Calculated properties

m-HfO2 (-101) slab in vacuum (P21/c, 8 cation layers), each surface carrying 5 added H2O per 35 Å² by r²SCAN on r²SCAN+rVV10 geometries (remark: not checked against measurements; some molecules are loosely bound and turn easily; sensitive to the arrangement of H) => absolute value of the vacuum-level discontinuity across the film 0.00 eV
substrate-free Hf0.5Zr0.5O2 film 8 cation layers thick, cut parallel to the (100) plane of the tetragonal P42/nmc crystal, hkl relative to a 3.6 Å × 3.6 Å × 5.2 Å cell, alternating Hf and Zr cation planes, each surface covered with 3 HF per 37 Å² cell by PBEsol on r²SCAN+rVV10 geometries (remark: not checked against measurements; it may have no barrier to the lower form; sensitive to the arrangement of H; only metastable) => absolute value of the vacuum-level discontinuity across the film 0.42 eV
a free-standing (100) film of 6 cation layers cut from non-polar orthorhombic (Pbcn) ZrO2, indexed on a 5.0 × 5.6 × 5.2 Å cell, with 1 × (O replaced by NH) on each face per 29 Å² cell by r²SCAN+rVV10 (remark: not checked against measurements; the Pbcn crystal isn't quite a minimum; it may have no barrier to the lower form; sensitive to the arrangement of H; only metastable) => absolute value of the vacuum-level discontinuity across the film 0.00 eV
isolated GeO2(100) slab of 6 cation planes built from the α-PbO2-like Pbcn phase, indexing cell 4.3 Å × 5.3 Å × 4.8 Å, H2O uptake of 3 per 25 Å² per side by r²SCAN+rVV10 (remark: not checked against measurements; some molecules are loosely bound and turn easily; sensitive to the arrangement of H) => absolute value of the vacuum-level discontinuity across the film 0.09 eV, ionisation energy change ΔIE from the bare film (bulk band-edge reference, two-face average) -1.95 eV
unsupported (10-10) slab of corundum-type α-Ga2O3 (space group R-3c) containing 10 cation layers, indexing cell 5.0 Å × 5.0 Å × 13.4 Å, H2O uptake of 7 per 67 Å² per side by LDA on r²SCAN+rVV10 geometries (remark: not checked against measurements; some molecules are loosely bound and turn easily; sensitive to the arrangement of H) => absolute value of the vacuum-level discontinuity across the film 0.79 eV